Simulation summary

HSE06 gives COPr [C2/m] (remark: 4f moments left out) a magnetic moment of 0.00 μB/atom.

r²SCAN predicts that Ba4Nb14O23 [Cmmm] has a magnetic moment of 0.00 μB/atom.

HSE06+D3 gives CdIn2GeN4 [I-42m] a magnetic moment of 0.00 μB/atom.

r2SCANh gives O6SnTi2 [P-421m] a magnetic moment of 0.00 μB/atom.

r²SCAN predicts that GeNa2O4Zn [P2/m] has a magnetic moment of 0.00 μB/atom.

r²SCAN gives CsGdCdSe3 [Cmcm] a magnetic moment of 0.00 μB/atom.

r²SCAN predicts that MgSeO3 [R-3] has a magnetic moment of 0.00 μB/atom.

r2SCAN+rVV10 gives MgNd6S8 [Fm-3m] (remark: 4f moments left out) a magnetic moment of 0.00 μB/atom.

HSE06 gives AsCuGeSe [Pmn21] a magnetic moment of 0.00 μB/atom.

r²SCAN gives As3SeTi2 [P4mm] a magnetic moment of 0.00 μB/atom.

revTPSS gives Fe2TiIn [Fm-3m] a magnetic moment of 0.22 μB/atom.

HSE06 predicts that AlCu2GaS2Se2 [C2] has a magnetic moment of 0.00 μB/atom.